Calculated properties

r²SCAN+rVV10 gives CuGa2RhS5 in Pc a density of 4.61 g/cm³, a formation energy with respect to competing phases of 28 meV per atom and a cohesion energy of 4.19 eV atom⁻¹.
r²SCAN+rVV10 predicts that triclinic In4As2Se3 in P1, no. 1 has a density of 5.48 g/cm³, a formation energy with respect to competing phases of 4 meV per atom and a cohesion energy of 3.29 eV atom⁻¹.
r²SCAN+rVV10 predicts that monoclinic YAu3P2 in Cm, no. 8 has a density of 9.45 g/cm³, a formation energy with respect to competing phases of 91 meV per atom, a cohesion energy of 4.39 eV atom⁻¹ and a density of states at the Fermi level of 0.22 per eV per atom.
Measurements on Cr2GeC (H-phase, P63/mmc) find a density of 6.86 g/cm³ (x-ray density). DFT-PBEsol gives hexagonal chromium germanium carbide in P63/mmc, no. 194 a density of 7.21 g/cm³, a formation energy with respect to competing phases of 0 meV per atom and a density of states at the Fermi level of 0.80 per eV per atom.